Computed values

| crystal | symmetry | functional | remark | net moment [μB per atom] |
|---|---|---|---|---|
| trigonal Mn₂O₆Sn | P3̄1m | r²SCAN | - | 0.00 |
| monoclinic O₆Sb₂W | P2₁/c | r²SCAN | - | 0.00 |
| BaPtO3 | P63cm | r²SCAN | - | 0.00 |
| rhombohedral LaPd₅Sb | R3̄ | r²SCAN | - | 0.00 |
| ZrSi2-type Ge₂Lu | - | r²SCAN | - | 0.00 |
| PtTi2O6 | Pnma | r2SCAN+U | - | 0.00 |
| Rh4In3Al | P2/m | r²SCAN | - | 0.00 |
| Fe6SiSb3 | P63/m | r²SCAN | - | 1.55 |
| monoclinic La₂₃O₄₈Ru | Pm | PBE0 | the magnetic order is undecided | 0.04 |
| Lu3Hf2N4 | R-3m | r²SCAN | - | 0.00 |
| YSi4 | P-3m1 | r²SCAN | - | 0.00 |
| monoclinic Ni(HCO₃)₂ | P2₁/c | r2SCAN+U | - | 0.00 |
| monoclinic Al₃H₆B₂C₃P₅O₂₀ | P2₁ | HSE | - | 0.00 |
| monoclinic K₂O₃Zn₂ | P2₁/c | r²SCAN | - | 0.00 |
| rhombohedral Ge₆₄Ni | R3̄m | r²SCAN | - | 0.00 |
| tetragonal Ga₄ScV | I4̄m2 | r²SCAN | - | 0.00 |
| monoclinic H₆Li₂N₂Te | C2/m | vdW-DF3-opt2 | - | 0.00 |
| Nd6U12Pt23 | P-3 | r²SCAN | 4f moments left out | 0.77 |
| Tl2WO4 | C2 | r²SCAN | - | 0.00 |
| triclinic CdMn₇O₂₄Y₈ | P1̄ | r2SCAN+U | - | 0.68 |
| monoclinic Al₂CoGaO₆ | Pc | r²SCAN | - | 0.00 |
| LiBiZn7Sn3O16 | P2 | r²SCAN | - | 0.00 |
| orthorhombic potassium metagallate | Pbca | r²SCAN | - | 0.00 |
| Cs2Sc4O7 | Cmc21 | r2SCAN+rVV10 | - | 0.00 |
| cubic K₃O₃Sb | P2₁3 | r2SCAN+rVV10 | - | 0.00 |
| monoclinic As₁₆Co₇CrO₄₈ | C2/m | r2SCAN+U | - | 0.01 |
| tetragonal Al₂BeCo₃ | P4/mmm | r²SCAN | - | 0.00 |
| Co3Ni2BeGe3 | P63/mcm | r²SCAN | the magnetic order is undecided | 0.26 |
| orthorhombic MgO₆Zn₅ | Pmn2₁ | HSE | - | 0.00 |
| trigonal O₇Si₂Te | P3̄1c | r2SCAN+U | - | 0.00 |
| monoclinic Nb₄SbSi₂Ti | C2/m | r²SCAN | - | 0.00 |
| Ca2YNiGa3 | Imm2 | GGA-PBEsol | - | 0.00 |